TiCl4 adsorbed on TiN(111) with a full monolayer of NH at the next N lattice sites (coverage 1.08 × 10¹⁴ cm⁻², molecular state) was studied in r²SCAN+rVV10 (remark: an idealized termination), where its slab deformation energy equals 0.05 eV, its distortion energy of the adsorbate, E_dist,ads equals 0.21 eV, its interaction energy between the deformed adsorbate and the deformed surface equals -1.40 eV, its Ec^nl contribution to E_ads equals -0.34 eV, its zero-point vibrational energy difference upon adsorption equals -0.01 eV and its top harmonic vibrational wavenumber of the adsorbate equals 478 1/cm.

H2O2 adsorbed on amorphous Al2O3 with 7.2 OH per nm² (coverage 0.90 per nm², intact) was studied in r²SCAN+rVV10 (remark: one small patch, and a learned potential made the glass; the surface is metastable, as it has a lower form), where its slab deformation energy equals 0.33 eV, its distortion energy of the adsorbate, E_dist,ads equals 0.10 eV, its interaction energy between the deformed adsorbate and the deformed surface equals -1.78 eV, its Ec^nl contribution to E_ads equals -0.23 eV, its zero-point vibrational energy difference upon adsorption equals 0.08 eV and its top harmonic vibrational wavenumber of the adsorbate equals 3028 1/cm.

aniline adsorbed on chlorinated monoclinic HfO2(-111), with 2.3 terminal Cl and 6.9 bridging Cl per nm² (coverage 0.76 × 10¹⁴ cm⁻², molecular state) was studied in r²SCAN+rVV10, where its slab deformation energy equals 0.14 eV, its distortion energy of the adsorbate, E_dist,ads equals 0.01 eV, its interaction energy between the deformed adsorbate and the deformed surface equals -0.81 eV and its Ec^nl contribution to E_ads equals -0.38 eV.

adsorbed ZnCl2 on alpha-cristobalite SiO2(101), 4.9 single SiOH/nm² (coverage 0.61 × 10¹⁴ cm⁻², molecular state) was studied in r²SCAN+rVV10, where its slab deformation energy equals 0.51 eV, its distortion energy of the adsorbate, E_dist,ads equals 0.51 eV, its interaction energy between the deformed adsorbate and the deformed surface equals -2.41 eV, its Ec^nl contribution to E_ads equals -0.23 eV, its zero-point vibrational energy difference upon adsorption equals 0.02 eV and its top harmonic vibrational wavenumber of the adsorbate equals 400 1/cm.

Within r²SCAN+rVV10, H2Se adsorbed on Si(111), with one H on each top Si atom (coverage 0.87 per nm², intact) is found to have a slab deformation energy of 0.00 eV, a distortion energy of the adsorbate, E_dist,ads of 0.00 eV, an interaction energy between the deformed adsorbate and the deformed surface of -0.12 eV, an Ec^nl contribution to E_ads of -0.09 eV, a zero-point vibrational energy difference upon adsorption of 0.02 eV and a top harmonic vibrational wavenumber of the adsorbate of 2430 1/cm.

Within r²SCAN+rVV10, ZnEt2 adsorbed on β-Si3N4(0001) with 6.0 F and 6.0 NH per nm² (coverage 0.67 × 10¹⁴ cm⁻², molecular state) is found to have a slab deformation energy of 0.01 eV, a distortion energy of the adsorbate, E_dist,ads of 0.00 eV, an interaction energy between the deformed adsorbate and the deformed surface of -0.59 eV and an Ec^nl contribution to E_ads of -0.38 eV.

Within r²SCAN+rVV10, WF6 adsorbed on fluorinated bixbyite Y2O3(111) with 3.1 bridging F per nm² (coverage 0.52 × 10¹⁴ cm⁻², molecular state) is found to have a slab deformation energy of 1.63 eV, a distortion energy of the adsorbate, E_dist,ads of 3.41 eV, an interaction energy between the deformed adsorbate and the deformed surface of -7.90 eV and an Ec^nl contribution to E_ads of -0.43 eV.

EtCOOH adsorbed on Ru(0001), with a full layer of H in fcc hollows (coverage 0.99 × 10¹⁴ cm⁻², molecular state) was studied in r²SCAN+rVV10, where its slab deformation energy equals 0.00 eV, its distortion energy of the adsorbate, E_dist,ads equals 0.00 eV, its interaction energy between the deformed adsorbate and the deformed surface equals -0.47 eV and its Ec^nl contribution to E_ads equals -0.33 eV.

CH2/hydroxylated anatase TiO2(001), terminal OH density 4.7 nm⁻² (coverage 0.78 × 10¹⁴ cm⁻², molecular state) was studied in r²SCAN+rVV10 (remark: the real surface's reconstruction is left out; at best metastable, as a reacted form is lower in r2SCAN+rVV10), where its slab deformation energy equals 0.85 eV, its distortion energy of the adsorbate, E_dist,ads equals 0.15 eV, its interaction energy between the deformed adsorbate and the deformed surface equals -3.36 eV, its Ec^nl contribution to E_ads equals -0.13 eV, its zero-point vibrational energy difference upon adsorption equals 0.25 eV and its top harmonic vibrational wavenumber of the adsorbate equals 3145 1/cm.

CF2 adsorbed on hydroxylated hexagonal La2O3(0001), with 10.0 OH per nm² (coverage 0.83 per nm², intact) was studied in r²SCAN+rVV10 (remark: one of several forms of this termination; the surface is metastable, as it has a lower form; at best metastable, as a reacted form is lower in r2SCAN+rVV10; a bond of the surface opens), where its slab deformation energy equals 0.91 eV, its distortion energy of the adsorbate, E_dist,ads equals 0.53 eV, its interaction energy between the deformed adsorbate and the deformed surface equals -3.21 eV, its Ec^nl contribution to E_ads equals -0.23 eV, its zero-point vibrational energy difference upon adsorption equals 0.07 eV and its top harmonic vibrational wavenumber of the adsorbate equals 1071 1/cm.

TiF4 on the bare molybdenum (110) surface (coverage 0.89 × 10¹⁴ cm⁻², molecular state) was studied in r²SCAN+rVV10, where its slab deformation energy equals 0.30 eV, its distortion energy of the adsorbate, E_dist,ads equals 3.31 eV, its interaction energy between the deformed adsorbate and the deformed surface equals -5.71 eV, its Ec^nl contribution to E_ads equals -0.39 eV, its zero-point vibrational energy difference upon adsorption equals 0.01 eV and its top harmonic vibrational wavenumber of the adsorbate equals 717 1/cm.

Ti(NMe2)4 adsorbed on Ir(111), with a quarter layer of O in fcc hollows (2×2) (coverage 0.98 per nm², intact) was studied in r²SCAN+rVV10 (remark: partly dissociated, with a bond stretched by over 18%), where its slab deformation energy equals 0.73 eV, its distortion energy of the adsorbate, E_dist,ads equals 3.59 eV, its interaction energy between the deformed adsorbate and the deformed surface equals -7.40 eV and its Ec^nl contribution to E_ads equals -1.48 eV.